Computed values

At the DFT (PBEsol) level, EuCu2Si2 in I4/mmm (external pressure of 16 GPa) shows a ΔV/V of -10.74 %.
At the hybrid DFT (HSE06) level, Hg3S2Se in P63mc (+3% (0001) biaxial strain) shows a calculated bandgap of 0.16 eV.
At the optPBE-vdW level, Y2Zr2S7 in C2/m (remark: doubtful) shows an average electron effective mass of 1.49 mₑ.
At the hybrid DFT (HSE06) level, Cs2Rh2NiS4 in Cmme (-2.4% equibiaxial strain in (001), other strain components zero) shows an avg. NN distance rNN of 2.479 angstrom, a shortest bond length from Cs to its first coordination sphere of 3.309 angstrom and a longest Cs–neighbour distance in the first coordination sphere of 4.117 angstrom.
According to DD-r2SCANH, LiAgAlGaS4 in I-4 has a calculated bandgap of 4.21 eV.
At the HSEsol level, Cu2TiSe2Te in Imm2 shows a calculated bandgap of 1.09 eV.
At the DFT-LDA level, fcc Ar in Fm-3m (+1.6% biaxial strain in the (111) plane, other dimensions held) shows an average electron effective mass of 0.51 mₑ. Experimentally, unstrained Ar (solid, Fm-3m) has an electron mass of 0.45 m_e (from Wannier series of methyl iodide impurity, impurity absorption spectra).
According to optB88-vdW, AuGaSeTe in P-6m2 has a DOS within ~0.2 eV of EF of 0.416 states/eV per atom.
At the hybrid DFT (HSE06) level, RbCdInI4Br2 in C2 shows an average volume per atom of 43.3 Å^3/atom.
At the DFT (PBEsol) level, PdTe5 in C2/m (remark: doubtful: it relaxed to a cell whose proportions differ from the given one's by over 8%) shows a reflectance at 589 nm of 80.31 %, an index of refraction n for 589 nm light of 1.806, an imaginary refractive index (589 nm) of 5.368, an index of refraction n for 193 nm light of 1.716 and an imaginary refractive index (193 nm) of 1.621.
At the PBEsol+DMFT level, Fe5In in P-3m1 shows a largest local d moment surviving at long times in the paramagnet of 2.214 μB and a maximum instantaneous local moment of a d shell of 2.548 μB.
According to DFT-LDA, bismuthinite (bismuth sulphide) in Pnma (-1.5% (100) biaxial strain) has a reciprocal of the direction-averaged inverse hole effective mass of 0.801 mₑ.